According to optB88-vdW, C5H11NO2 (P2_1/c) has a conduction-band effective mass of 4.72 mₑ.